hexagonal WC (P-6m2), La substituting for W, 1 in 18; DFT-r2SCAN; a: 2.950 Å; lattice parameter c: 2.856 Å; average distance from the impurity site to the 6 nearest atoms: 2.402 Å; relative change in mean atomic volume: 3.318 %
Co2Ag2Cu3 (Cm); DFT-HSE06 (remark: doubtful: the cells may be in different spin or electronic states, so their differences needn't come from the stated change); spin polarisation of the electronic states near the Fermi level: -20.97 %; maximum spin magnetic moment on a single atom: 2.227 Bohr magnetons
Nb5Pt4Cu (P4/mmm); SevenNet-0 (machine-learned potential) (remark: doubtful: it relaxed to a cell whose proportions differ from the given one's by over 8%); lowest zone-center optical phonon frequency (negative if imaginary): 37.55 cm-1
TiWO5 (Cm), (0 1 0) surface, d_slab = 7.6 Å; DFT-HSE06; theoretical smallest direct gap: 4.013 eV
Sn2PtSe6 (P-31m), two-dimensional crystal, thickness 1 layer; r2SCAN+rVV10+SOC; cleavage energy E_cl: 0.3 J m-2
MnTi2S4 (C2/m); vdW-DF-cx; electronic density of states near the Fermi level (within about 0.2 eV): 0.452 states/eV per atom; spin polarisation of the electronic states near the Fermi level: -40.31 %; maximum spin magnetic moment on a single atom: 3.825 Bohr magnetons
RbK2LaI6 (R3), neutral K-site vacancy (site 1 of 2), 30-atom host supercell; HISS; theoretical largest eigenvalue gap in the neighborhood of the Fermi level: 4.779 eV; theoretical highest occupied to lowest unoccupied eigenvalue gap: 0.000 eV; total magnetic moment per cell: 1 Bohr magnetons; maximum spin magnetic moment on a single atom: 0.188 Bohr magnetons
Ti2Te (I4/mmm), (001) surface, 13.1 Å film; DFT-r2SCAN; WF: 4.0 eV
Au3TaSe2S2 (Cmm2); PET-OMat-S (machine-learned potential); aggregate shear-wave velocity V_S: 1.497 km s⁻¹; Debye temperature Θ_D from the average sound velocity: 162.5 K
SrBe2N2 (I4/mcm), (1 0 0) surface, d_slab = 8.4 Å; DFT-HSE06; theoretical band gap: 2.6 eV
MgZn3Se3Te (R3m); PET-MAD-S 1.6 (machine-learned potential); volume per atom: 25 A^3/atom
LaAu7Zn5 (C2), neutral Au-site vacancy (next to 9 Au, 1 La and 4 Zn), 26-atom host supercell; DFT-r2SCAN; electronic density of states near the Fermi level (within about 0.4 eV): 0.365 states/eV per atom
RhZn15 (P312), neutral C interstitial, supercell of 48 atoms, under rhodium-rich conditions; PET-MAD-S 1.6 (machine-learned potential); ΔE_f: 2.8 eV
Pd3In (Pm-3m), (3 1 1) surface, d_slab = 3.6 Å; DFT-HSE06 (remark: doubtful: it includes the strain energy of another functional's geometry); surface energy per unit area: 1.4 J m-2
sudovikovite (PtSe2), Mg on the Pt site, substitution level 1/9; optB86b-vdW; electronic density of states near the Fermi level (within about 0.4 eV): 0.302 states/eV per atom
Pd4Ag (Immm), (1 1 0) surface, d_slab = 9.0 Å; DFT-r2SCAN; surface energy per unit area: 1.4 J m-2
Cu2ZnSnS4 (I-42m), Pt on the Zn site, substitution level 1/4; DFT-HSE06 (remark: doubtful: a missing or small moment may come from starting with too little spin, or none); theoretical largest eigenvalue gap in the neighborhood of the Fermi level: 0.365 eV; theoretical highest occupied to lowest unoccupied eigenvalue gap: 0.000 eV; total magnetic moment per cell: 0.000 Bohr magnetons; maximum spin magnetic moment on a single atom: 0.000 Bohr magnetons
A15 W, substitutional La impurity (12-fold site), doped with 6.25% lanthanum; DFT-r2SCAN; a: 5.125 Å; average distance from the impurity site to the 12 nearest atoms: 2.969 Å; relative change in mean atomic volume: 4.314 %
orthorhombic CaTiO3 (Pnma), Mo substituting for Ti, 25% Mo; DFT-r2SCAN; a: 5.479 Å; unit cell dimension b: 7.666 Å; lattice parameter c: 5.384 Å; average distance from the impurity site to the 6 nearest atoms: 1.969 Å; relative change in mean atomic volume: 1.477 %
Ba8IrO2 (P-1), neutral O self-interstitial, 33-atom host supercell; DFT-PBEsol (remark: doubtful: the average over energy may be far from the value at the Fermi level itself, and can even change the other way); electronic density of states near the Fermi level (within about 0.4 eV): 0.843 states/eV per atom
ordered ZrS0.4Se1.6 (C2/m), neutral Se-site vacancy (site 4 of 4), 30-atom host supercell; rVV10 (remark: doubtful: the moment doesn't fit the electron count, so bands are partly filled on this k-mesh); total magnetic moment per cell: 0.999 Bohr magnetons; maximum spin magnetic moment on a single atom: 0.106 Bohr magnetons
Al2AsBi (I-42d), neutral Al vacancy, 32-atom cell, from the pure elements; DFT-HSE06 (remark: doubtful: it includes the strain energy of another functional's geometry); ΔE_f: 3.1 eV
Y4SiGeS2 (I-4m2), P on the Ge site, substitution level 1/4; DFT-HSE06 (remark: doubtful: it includes the strain energy of another functional's geometry); substitution energy: -2.0 eV
MnAu4Ag (P4/mmm); LDA (VWN) (remark: not the ground state); magnetic moment: 0.7 μB per atom